Computed values

We ran DFT-PBEsol on Ir3CuAl4 (P4/mmm) and found that its density of states within about 0.4 eV of the Fermi level is 0.208 states/eV per atom. We ran DFT-PBEsol on MgIn2Ru3Co6C3 (C2/m, No. 12) and found that its mean distance from Mg to its 12 nearest neighbours is 2.734 Å and its mean distance from In to its 12 nearest neighbours is 2.739 Å. When a neutral vacancy on the In sublattice in Ti2InS (R3m, No. 160) (calculated in a cell of 28 atoms) is calculated with r²SCAN+D3(BJ)-ATM, the density of states within about 0.4 eV of the Fermi level is 0.786 states/eV per atom. We ran r²SCAN+rVV10 on CoVO4 (001) (C2/m, No. 12) (t_film = 17.8 Å) and found that its calculated band gap is 0.67 eV. When a Si-on-Te substitution in zinc-blende MgTe (1 in every 16 substituted) is calculated with DFT-PBEsol, the substitution energy is 4.44 eV. We ran DFT (r2SCAN) on Mg6Sn5Bi (C2/m, No. 12) and found that its lattice constant a is 9.671 Å, its lattice constant b is 14.75 Å and its lattice constant c is 4.598 Å. When Ta2CoAl3 (10-10) (P63/mmc, No. 194) (t_film = 4.4 Å) is calculated with DFT-PBEsol, the surface energy is 2.34 J/m2. We ran LAK on Al substituting for Ge (next to 3 S and 3 Te) in SnGe2STe2 (P3m1) (1 in 8) (remark: doubtful: it includes the strain energy of another functional's geometry) and found that its substitution energy is 0.10 eV. We ran DFT-PBEsol on Co8BC3 (C2/m) (remark: doubtful: it relaxed to a cell whose proportions differ from the given one's by over 8%) and found that its bulk modulus is 279 GPa. We ran hybrid DFT (HSE06) on a neutral vacancy on the N sublattice in Ti3InN2 (P63/mmc, No. 194) (calculated in a cell of 48 atoms) and found that its density of states within about 0.4 eV of the Fermi level is 0.397 states/eV per atom. When Hf4C2AsSe (11-20) (P-6m2, No. 187) (t_film = 5.1 Å) is calculated with r²SCAN+SOC (remark: doubtful: it includes the strain energy of another functional's geometry), the surface energy is 2.25 J/m2. We ran hybrid DFT (HSE06) on Cd3Hg2S4Se (100) (I-4m2, No. 119) (t_film = 6.3 Å) and found that its electron affinity is 4.09 eV. When TiIrCoSi (F-43m, No. 216) is calculated with DFT (r2SCAN) (remark: not the ground state), the largest spin moment on one atom is 1.655 μB. We ran DFT-PBEsol on the (001) surface of Pd6AgZn2 (Fmmm) (12.0 Å film) and found that its surface energy is 1.76 J/m2. We ran hybrid DFT (HSE06) on a neutral vacancy on the P sublattice (site 3 of 7) in In3GaAl3P7 (Cm, No. 8) (42-atom cell, chemical potentials of the pure elements) (remark: doubtful: it includes the strain energy of another functional's geometry) and found that its defect formation energy is 4.36 eV. We ran DFT (LDA) on CoNiSi4 (100) (Pmmn, No. 59) (t_film = 5.6 Å) and found that its work function is 5.05 eV. We ran DFT (r2SCAN) on the (11-20) surface of Ga4AlN2P3 (R3m) (5.4 Å film) and found that its mean distance to the nearest neighbour is 2.058 Å, its distance between the film's outermost nuclei is 4.358 Å and its shortest distance between two atoms is 1.797 Å. When CuNiAl3 (Cmcm, No. 63) is calculated with PBEsol+DMFT, the calculated band gap is 0.00 eV. When Ti3CN2 (001) (P4/nmm, No. 129) (t_film = 12.7 Å) is calculated with PBEsol+DMFT, the largest lasting moment of a d shell in the paramagnet is 0.090 μB, the largest instantaneous moment of a d shell is 1.456 μB and the mass enhancement of the quasiparticles is 1.159. We ran SevenNet-l3i5 (machine-learned potential) on Ge substituting for Ga in Zn2Ga (I4/mmm) (1 in 9) (remark: doubtful: the cells may differ in a second way, such as a distortion that only some of them made, so their differences needn't come from the stated change) and found that its substitution energy is 0.30 eV. We ran SOGGA on Sc5Ag4Zn (101) (P4/mmm, No. 123) (t_film = 13.2 Å) (remark: doubtful: it includes the strain energy of another functional's geometry) and found that its surface energy is 1.64 J/m2. We ran DFT (r2SCAN) on a C-on-N substitution (next to 3 Al and 1 Ga) in GaAl3N2P2 (Cm, No. 8) (1 in every 8 substituted) and found that its substitution energy is 1.94 eV. When Mn substituting for Cu in BaCu2O2 (I41/amd) (1 in 12) is calculated with AM05, the calculated widest gap near the Fermi level is 0.517 eV and the calculated gap between filled and empty levels is 0.319 eV. When W substituting for Ti (site 2 of 3) in Ti3TaGa2N2 (P3m1) (1 in 12) is calculated with DFT (r2SCAN), the density of states within about 0.4 eV of the Fermi level is 0.428 states/eV per atom. When Be2HgZnS4 (Cm, No. 8) is calculated with MACE-MPA-0 (machine-learned potential), the lowest optical phonon at the zone centre (negative if imaginary) is 41.71 cm⁻¹. When a Ga-on-Cd substitution (site 1 of 3) in Cd3ZnSe2Te2 (Pmm2, No. 25) (1 in every 12 substituted) is calculated with hybrid DFT (HSE06), the calculated widest gap near the Fermi level is 1.081 eV and the calculated gap between filled and empty levels is 0.000 eV. We ran rVV10 on PtSn2Nb2S10 (Cm) (remark: doubtful: the gap is so narrow that the bands may be inverted) and found that its hole mass (harmonic mean over directions) is 0.712 m_e. When Lu3InO6 (R-3, No. 148) is calculated with DFT-PBEsol, the volume is 13.7 Å³/atom. When CsLaTe2 (11-20) (R-3m, No. 166) (t_film = 7.0 Å) is calculated with HSEsol, the ionization energy is 4.33 eV. We ran PET-MAD-S 1.6 (machine-learned potential) on Nb3AgHg (Fmm2, No. 42) and found that its bulk modulus is 128 GPa. We ran DFT (r2SCAN) on VSnO2 (11-20) (R-3m, No. 166) (t_film = 4.6 Å) and found that its mean distance to the nearest neighbour is 2.002 Å, its distance between the film's outermost nuclei is 3.473 Å and its shortest distance between two atoms is 1.854 Å. We ran HSE12s on Ta4Co5Sb5 (I-4, No. 82) and found that its calculated widest gap near the Fermi level is 1.334 eV and its calculated gap between filled and empty levels is 1.334 eV.